Calculated properties

| Formula | System | Functional | Remark | Result |
|---|---|---|---|---|
| non-crystalline Ga-Zn oxide of metal composition Ga:Zn = 1:5 | defect-free, quenched sample 1 | r2SCAN ΔSCF | such values missed their lab check; a learned potential made the glass | change in the mean binding-energy difference O 1s less Ga 2p (relative to crystalline β-Ga2O3) -0.06 eV; change in the mean binding-energy difference O 1s less Zn 2p (relative to crystalline ZnO) -0.13 eV |
| amorphous mixed oxide of indium, gallium and zinc in the atomic proportions 1:2:1 | defect-free | LAK ΔSCF on r2SCAN geometries | such values missed their lab check; a learned potential made the glass | change in the mean binding-energy difference O 1s less Ga 2p (relative to crystalline β-Ga2O3, mean over 4 quenched samples) -0.23 eV; change in the mean binding-energy difference O 1s less Ga 2p (relative to crystalline β-Ga2O3, lowest of 4 quenched samples) -0.27 eV; change in the mean binding-energy difference O 1s less Ga 2p (relative to crystalline β-Ga2O3, highest of 4 quenched samples) -0.16 eV; scatter (1σ) of the change in the mean binding-energy difference O 1s less Ga 2p (over 4 quenched samples) 0.05 eV; change in the mean binding-energy difference O 1s less In 3d (relative to crystalline In2O3, mean over 4 quenched samples) 0.15 eV; change in the mean binding-energy difference O 1s less In 3d (relative to crystalline In2O3, lowest of 4 quenched samples) 0.07 eV |
| amorphous mixed oxide of indium, gallium and zinc in the atomic proportions 2:2:1 | defect-free | HSE06 ΔSCF on r2SCAN geometries | such values missed their lab check; a learned potential made the glass | change in the mean binding-energy difference O 1s less Ga 2p (relative to crystalline β-Ga2O3, mean over 8 quenched samples) -0.31 eV; change in the mean binding-energy difference O 1s less Ga 2p (relative to crystalline β-Ga2O3, lowest of 8 quenched samples) -0.42 eV; change in the mean binding-energy difference O 1s less Ga 2p (relative to crystalline β-Ga2O3, highest of 8 quenched samples) -0.24 eV; scatter (1σ) of the change in the mean binding-energy difference O 1s less Ga 2p (over 8 quenched samples) 0.05 eV; change in the mean binding-energy difference O 1s less In 3d (relative to crystalline In2O3, mean over 8 quenched samples) 0.06 eV; change in the mean binding-energy difference O 1s less In 3d (relative to crystalline In2O3, lowest of 8 quenched samples) -0.02 eV |
| amorphous mixed oxide of indium, gallium and zinc in the atomic proportions 1:1:4 | defect-free | HSE06 ΔSCF on r2SCAN geometries | such values missed their lab check; a learned potential made the glass | change in the mean binding-energy difference O 1s less Ga 2p (relative to crystalline β-Ga2O3, mean over 4 quenched samples) -0.28 eV; change in the mean binding-energy difference O 1s less Ga 2p (relative to crystalline β-Ga2O3, lowest of 4 quenched samples) -0.45 eV; change in the mean binding-energy difference O 1s less Ga 2p (relative to crystalline β-Ga2O3, highest of 4 quenched samples) -0.17 eV; scatter (1σ) of the change in the mean binding-energy difference O 1s less Ga 2p (over 4 quenched samples) 0.13 eV; change in the mean binding-energy difference O 1s less In 3d (relative to crystalline In2O3, mean over 4 quenched samples) 0.09 eV; change in the mean binding-energy difference O 1s less In 3d (relative to crystalline In2O3, lowest of 4 quenched samples) 0.01 eV |